Simulation summary

r2SCAN+rVV10 gives the reaction Si-O + HF → Si-F + H-O of one molecule with one Si-O bond in porous organosilicate glass (SiCOH) with two methyl groups to three Si (modelled as Si27C18O45H54) (at one 1.63 Å bond picked for a low product, with the attacked Si bonded to 3 O and 1 C, and the leaving O to 2 Si at an angle of 138° to the bond, with the molecule beside it, before it reacts) (remark: the glass is a bond-switching model) a distance from the attacked Si to the leaving O of 1.66 Å, a distance from the attacked Si to the molecule's F of 3.44 Å, a distance from the molecule's F to the transferred H of 0.95 Å and a distance from the leaving O to the transferred H of 1.68 Å. r2SCAN+rVV10 predicts that the reaction Si-O + H2 → Si-H + H-O of one molecule with one Si-O bond in amorphous SiO₂ containing one OH for every six silicon atoms (simulated as Si₃₆O₇₅H₆) (in the final state, for one site chosen for a low-lying TS (bond length 1.63 Å, attacked Si neighbors: 4 O, leaving O neighbors: 2 Si, Si–O–Si angle: 138°)) (remark: the glass is a bond-switching model) has a distance from the attacked Si to the leaving O of 2.53 Å, a distance from the attacked Si to the molecule's attacking H of 1.46 Å, a distance from the molecule's attacking H to the transferred H of 2.41 Å and a distance from the leaving O to the transferred H of 0.97 Å.